Calculated properties

RuFeMn2 (space group F-43m, No. 216) by r2SCAN meta-GGA -> unscreened free-electron (Drude) plasma energy 2.49 eV, position of the lowest plasmon resonance 14.02 eV, αs (opaque sample) 38 %, VLT (10 nm film) 16 %, mean interband ε″ (800–2500 nm) 57
V2MnRu (space group Fm-3m) by r2SCAN meta-GGA -> R at λ = 450 nm 54 %, R at λ = 550 nm 59 %, R at λ = 633 nm 59 %, R at λ = 650 nm 59 %
antiperovskite TlSm3C by r2SCAN meta-GGA -> free-carrier plasma frequency 0.93 eV, Fermi velocity vF (rms) 2.21 ×10⁵ m/s, product of electrical resistivity ρ and carrier mean free path λ 136 ×10⁻¹⁶ Ω m²
FeVSi (space group Pnma, No. 62) by r2SCAN meta-GGA -> rigidity modulus 88.1 GPa, tensile modulus 226 GPa, Poisson ratio (ν) 0.28, D_calc 6.03 g cm⁻³, modulus of hydrostatic compression 171 GPa, universal anisotropy index A^U 1.9
Nb3Sr4O10 (space group I4/mmm, No. 139) by r2SCAN meta-GGA -> Sr 4d projected DOS at the Fermi level (states/eV per Sr atom) 0.069, Nb 4d projected DOS at the Fermi level (states/eV per Nb atom) 1.06, O 2p projected DOS at the Fermi level (states/eV per O atom) 0.060
AuAgPt2Sc4 (space group R-3m, No. 166) by r2SCAN meta-GGA -> principal EFG component Vzz at the Ag site -1.03 ×10²¹ V/m², EFG asymmetry parameter η at the Ag site 0.00
chalcopyrite silver gallium telluride by r²SCAN+rVV10 -> valence-band separation Ev1 − Ev2 0.11 eV
Fe3V2Si (space group P6_3/mmc, No. 194) by r2SCAN meta-GGA -> principal EFG component Vzz at the V site -0.98 ×10²¹ V/m², EFG asymmetry parameter η at the V site 0.00, modulus of the vanadium nuclear quadrupole coupling e²Qq/h 1.23 MHz, highest V NQR frequency 0.264 MHz, principal EFG component Vzz at the Fe site -5.11 ×10²¹ V/m², EFG asymmetry parameter η at the Fe site 0.14